DFT results

SnHgPb2S4 (R-3m) was studied in TM, where its calculated direct band gap equals 0.358 eV.
layered perovskite TiSr2O4 was studied in optB88-vdW, where its calculated direct band gap equals 2.223 eV.
Na4BaAs2 (R-3m) was studied in HSE12, where its calculated direct band gap equals 1.413 eV.
C16H11BrO (P21/c) was studied in DD-PBE0+SOC, where its calculated direct band gap equals 3.795 eV.
Within optPBE-vdW, TlSe-type InGaSe2 (I4/mcm) (+2.4% biaxial strain in the (001) plane) (remark: doubtful: the gap is so narrow that the bands may be crossed or inverted) is found to have a calculated direct band gap of 0.164 eV.
Within QSGW, CoCl3 (R-3) is found to have a calculated direct band gap of 4.889 eV and a median optical excitation energy of 8.894 eV.
Within HSE06 hybrid DFT, SnSrCs2GeTe4 (Cm) (on the lattice of Cs2SrSnGeSe4) is found to have a calculated direct band gap of 1.428 eV.
C4H4N2O3 (P-1) (at 6 GPa) was studied in HSE06+D3, where its calculated direct band gap equals 3.609 eV.
SnSrSe2 (Pmc21) was studied in TASK, where its calculated direct band gap equals 0.843 eV.
Within GW (G₀W₀@PBEsol), Pb5Mg2S5Se2 (Cm) (-2% uniaxial strain along [010]) is found to have a calculated direct band gap of 1.072 eV.
AlAu3O6 (C2/m) (+1% uniaxial strain along [010]) was studied in PBEsol+D3(BJ), where its calculated direct band gap equals 0.856 eV.
Within DFT (PBEsol), BiCuBaS3 (P21/m) (+1.5% uniaxial strain along [010]) is found to have a calculated direct band gap of 0.869 eV.
C34H30N4S2 (P-1) was studied in HSE06+D3(BJ), where its calculated direct band gap equals 1.295 eV.
Within PBE0, Cs2RbTl3I6 (C2/m) (-3.6% biaxial strain in the (001) plane, other dimensions held) is found to have a calculated direct band gap of 4.549 eV.
Pb4H8N2S2 (C2/c) was studied in PBE0, where its calculated direct band gap equals 2.936 eV.
Within mBJ, SrMg2Bi2O8 (R-3) is found to have a calculated direct band gap of 2.640 eV.